* amorphous Ga-Zn-O with Ga:Zn = 2:1, Ga atom (bonded to 5 O at 1.85 to 1.98 Å), no defects, quench #5: LAK on r²SCAN geometries (remark: such values missed their lab check; a learned potential made the glass) ⁷¹Ga quadrupolar coupling constant C_Q 28.8 MHz
* amorphous In-Ga-O with In:Ga = 1:5, Ga atom (bonded to 5 O at 1.88 to 2.06 Å), no defects, quench #5: LAK on r²SCAN geometries (remark: such values missed their lab check; a learned potential made the glass) ⁷¹Ga quadrupolar coupling constant C_Q 18.7 MHz
* amorphous Ga-Zn-O with Ga:Zn = 5:1, Ga atom (bonded to 5 O; to 6 O without the defect; 3.38 Å from the defect) at an O vacancy holding one H (charge +1; as H on metal; the missing O was bonded to 3 Ga; nearest metals Ga at 1.7 Å, Ga at 1.8 Å, Ga at 2.6 Å, Ga at 3.3 Å and Ga at 3.4 Å): r²SCAN (remark: such values missed their lab check; a learned potential made the glass; includes a lasting rearrangement of the glass) ⁷¹Ga quadrupolar coupling constant C_Q 24.2 MHz, quadrupolar asymmetry parameter η_Q 0.74
* amorphous Ga2O3, Ga atom (bonded to 5 O; 3.61 Å from the defect) at an O vacancy holding one H (charge -1; as H on metal; the missing O was bonded to 3 Ga; nearest metals Ga at 1.7 Å, Ga at 1.9 Å, Ga at 2.1 Å, Ga at 3.1 Å and Ga at 3.3 Å): HSE06 on r²SCAN geometries (remark: such values missed their lab check; a learned potential made the glass; metals trap two of the electrons; includes a lasting rearrangement of the glass) ⁷¹Ga quadrupolar coupling constant C_Q -14.9 MHz